DFT results

compound	symmetry	method	remark	result
Ca2AuN	R3m, rhombohedral	mBEEF	-	hole mass (harmonic mean over directions) 3.144 m_e
Na2TlBiI3Br3	P1	DFT-PBEsol	-	hole mass (harmonic mean over directions) 0.808 m_e; shear modulus (Hill average) 4.12 GPa; Young's modulus (Hill average) 11.26 GPa; highest zone-centre vibration of the computed cell 157.1 cm⁻¹; energy of mixing from Na2TlBiI6 and Na2TlBiBr6 in the R3 structure 10.58 meV/atom; Poisson's ratio (Hill average) 0.365
Cs$_{3}$AuCl$_{2}$	I4/mmm, No. 139	N12	-	hole mass (harmonic mean over directions) 0.816 m_e
Sr3CaO8	P2	mTASK	doubtful	hole mass (harmonic mean over directions) 1.851 m_e
CsNaZn2P2	P-3m1	DFT-PBEsol	-	hole mass (harmonic mean over directions) 0.201 m_e; shear modulus (Hill average) 28.42 GPa; Young's modulus (Hill average) 69.54 GPa; elastic constant C11 125.2 GPa; elastic constant C12 36.46 GPa
Rb$_{2}$LaBiTe$_{2}$S$_{2}$	P2/m, No. 10	DFT (r2SCAN)	-	hole mass (harmonic mean over directions) 1.054 m_e; highest zone-centre vibration of the computed cell 211.1 cm⁻¹
Sr$_{4}$SeS$_{3}$	Cmmm, No. 65	TASK	-	hole mass (harmonic mean over directions) 0.623 m_e
NaLiSe	F$\bar{4}$3m, No. 216	TASK	doubtful	hole mass (harmonic mean over directions) 0.992 m_e
CaTlSeCl	R3m, No. 160	r2SCAN+rVV10	-	hole mass (harmonic mean over directions) 0.701 m_e
Na$_{2}$HgBr$_{3}$Cl	Amm2, No. 38	DFT-PBEsol	doubtful	hole mass (harmonic mean over directions) 1.411 m_e
TeAsBr	P3m1, No. 156	DFT (LDA)	-	hole mass (harmonic mean over directions) 0.536 m_e; shear modulus (Hill average) 20.72 GPa; Young's modulus (Hill average) 51.75 GPa; elastic constant C11 83.11 GPa; elastic constant C12 21.37 GPa
NaLaZrO$_{4}$	P4/nmm, No. 129	DFT (r2SCAN)	doubtful	hole mass (harmonic mean over directions) 5.700 m_e